| compound | case | theory | result |
|---|---|---|---|
| intermediate formed when IrH$_3$F$_3$ undergoes gas-phase ligand exchange with SiH$_4$ to yield IrH$_4$F$_2$ and SiH$_3$F | S = 3/2, reacting bonds limited to Ir-F (old) and Si-F (new) | ωB97X-D3(BJ) | Ir-F distance (bond that the reaction breaks) 2.38 Å; Ir-F Mayer bond order (bond that the reaction breaks) 0.09; Si-H distance (bond that the reaction breaks) 5.05 Å; Si-H Mayer bond order (bond that the reaction breaks) 0.00; Ir-H distance (bond that the reaction forms) 3.63 Å; Ir-H Mayer bond order (bond that the reaction forms) 0.00 |
| IrF$_6$ + PH$_3$ → Ir(PH$_2$)F$_5$ + HF (gas-phase protonolysis) | - | ωB97X-D3(BJ) | Ir-F distance (reacting bond in the first reactant) 1.83 Å; Ir-F Mayer bond order (reacting bond in the first reactant) 0.96; Hirshfeld charge on the Ir in the first reactant 0.87 e; H-P distance (reacting bond in the second reactant) 1.42 Å; H-P Mayer bond order (reacting bond in the second reactant) 0.98 |
| transition state of the gas-phase ligand metathesis of IrHF$_5$ with AlH$_3$ yielding IrH$_2$F$_4$ and AlH$_2$F | quartet path, step 1 of 2 | ωB97X-D3(BJ) | Ir-F distance (bond that the reaction breaks) 2.19 Å; Ir-F Mayer bond order (bond that the reaction breaks) 0.19; Al-H distance (bond that the reaction breaks) 2.23 Å; Al-H Mayer bond order (bond that the reaction breaks) 0.20; Ir-H distance (bond that the reaction forms) 4.59 Å; Ir-H Mayer bond order (bond that the reaction forms) 0.00 |